Compound, Symmetry, Case, Theory, Remark, Result
MgCu2SiS4, Pmn21, -, HSE06, -, E_f -0.85 eV per atom
Ba7Al10, R-3m, "substitutional Ge impurity at the Al site (site 2 of 3), 1 in every 20 substituted", r2SCAN+SOC, -, mean density of states in a window of roughly ±0.4 eV centred on EF 0.449 states/eV per atom
(11-20)-oriented WMoCrC3 surface, P3m1, 8.5 Å thick film, MACE-MPA-0 (machine-learned potential), -, specific surface energy 3.23 J/m²
RhCoNi4Al6, Pmm2, "neutral missing Ni atom (site 2 of 4), 24-atom cell, μi = μi(pure element)", PBEsol, -, energy of formation 1.06 eV
RuAuZn2, P4/mmm, "neutral Au vacancy, 32-atom cell, from the pure elements", r2SCAN, -, energy of formation 1.30 eV
Ca2Sc2Sb2P, I4/mmm, "neutral Sc vacancy, 35-atom cell, from the pure elements", LDA, doubtful: it includes the strain energy of another functional's geometry, energy of formation 1.41 eV
Mg2Cd5HgS8, Fmm2, -, PET-MAD-S 1.6 (machine-learned potential), -, V/N 24.8 Å^3/atom
MgVO3, Cmcm, "Zn substituting for V, 8.33% Zn", PBEsol, -, calculated energy gap between occupied and unoccupied states 0.000 eV
PtPd6Ag, P4/mmm, "substitutional Ni impurity at the Pt site, 1 in every 4 substituted", PBEsol, -, cell parameter a 3.890 Å; cell length c 7.780 Å; average nearest-neighbor distance at the 12-coordinate dopant site 2.708 Å; atomic volume change ΔΩ/Ω0 -0.736 %
Cs2Tl3I5, C2/m, -, PBEsol, -, V/N 47.3 Å^3/atom
(1 0 0)-oriented CsCuF3 surface, I4/mcm, 12.9 Å thick film, r2SCAN, doubtful, mean density of states in a window of roughly ±0.2 eV centred on EF 0.226 states/eV per atom
LaNi2Zn5, -, "(010) film, about 7 Å thick (on the ordered crystal's own axes), with Mg for the outermost Zn", SCAN+rVV10, -, mean density of states in a window of roughly ±0.2 eV centred on EF 0.586 states/eV per atom
Ti2TaAl3, Cmmm, -, PBEsol, -, lowest Γ-point phonon frequency excluding acoustic modes (imaginary reported as negative) 190.3 cm^-1
Ti2AgAl5, P4/mmm, -, LDA, -, mean density of states in a window of roughly ±0.4 eV centred on EF 0.437 states/eV per atom
CaV2O6, C2/m, "substitutional Cr impurity at the vanadium site, 8.33% Cr substitution", r2SCAN, -, cell parameter a 10.15 Å; lattice parameter b 3.643 Å; cell length c 7.097 Å; average nearest-neighbor distance at the 5-coordinate dopant site 1.795 Å; atomic volume change ΔΩ/Ω0 0.004 %
Mo4S5Te3, Pm, "Sb substituting for Te (site 1 of 3), 1 in 6", LDA, "doubtful: the cells may be in different spin or electronic states, so their differences needn't come from the stated change", net μ_spin per cell 0.000 Bohr magnetons; max. atomic spin moment ms 0.000 Bohr magnetons
RbNaO, P4/nmm, -, PET-MAD-S 1.6 (machine-learned potential), -, V/N 17.9 Å^3/atom
(10-11)-oriented Y2Se3 surface, R-3c, 8.8 Å thick film, r2SCAN, -, specific surface energy 0.33 J/m²
In5GaSe4S2, P3m1, "neutral missing S atom (site 2 of 2), 36-atom cell, μi = μi(pure element)", HSE06+D3(BJ), doubtful: it includes the strain energy of another functional's geometry, energy of formation 3.09 eV
Mn8Co, I4/mmm, -, PET-OMat-S (machine-learned potential), not the ground state, bulk modulus K 98 GPa
MgHfAs, Fmmm, -, PBEsol, -, mean density of states in a window of roughly ±0.4 eV centred on EF 0.399 states/eV per atom; modulus of rigidity (Hill average) 46.42 GPa; isotropic Young's modulus in the Voigt–Reuss–Hill (VRH) scheme 118.1 GPa; polycrystalline Poisson's ratio ν (Hill average) 0.272; longitudinal acoustic velocity (polycrystalline average) 4.358 km/s; aggregate shear-wave velocity VS 2.438 km/s
ZnAlNO, Pmc21, "As substituting for O, 1 in 8", DD-RSH-CAM, -, calculated energy gap between occupied and unoccupied states 1.840 eV; net μ_spin per cell 1 Bohr magnetons; max. atomic spin moment ms 0.346 Bohr magnetons
TaW2Mo8, C2/m, "(110) surface, 8.3 Å film", LDA, -, mean density of states in a window of roughly ±0.2 eV centred on EF 0.931 states/eV per atom
ScPdNi2, P4/mmm, "substitutional Cu impurity at the Pd site, 1 in every 8 substituted", PBEsol, -, cell parameter a 3.772 Å; cell length c 3.706 Å; average nearest-neighbor distance at the 12-coordinate dopant site 2.621 Å; atomic volume change ΔΩ/Ω0 -0.716 %
Ga3NPAs, P3m1, "neutral missing Ga atom (site 4 of 6), calculated in a cell of 36 atoms", HISS, doubtful, net μ_spin per cell 1 Bohr magnetons
WMo10, C2/m, -, MACE-MPA-0 (machine-learned potential), -, lowest Γ-point phonon frequency excluding acoustic modes (imaginary reported as negative) 83.55 cm^-1
Ti3Pd2PtIn3, P-62m, -, r2SCAN, -, bulk modulus K 136 GPa
Ba3Ag8Ga3, P-1, "substitutional Ca impurity at the Ba site (17-fold site), 1 in every 6 substituted", r2SCAN, -, substitution energy E_sub -0.19 eV
ZrSc7Pt4Zn2, R-3m, dopants far apart, HSE06, doubtful: it includes the strain energy of another functional's geometry, pair interaction energy E_int (negative values indicate attraction) -0.032 eV
SrTiSn3, P63/mmc, -, r2SCAN, -, V/N 26.5 Å^3/atom
Mo2STe3, P-6m2, "substitutional Nb impurity at the Mo site (site 1 of 3), 1 in every 12 substituted", r2SCAN+rVV10, -, substitution energy E_sub -1.60 eV
Zr3CoNi2Al3, -, "film, in (10-10) orientation,, thickness ≈ 12 Å, indices referred to the ordered cell, Pd substituted for the outermost Ni", HSE06, -, electron work function 3.67 eV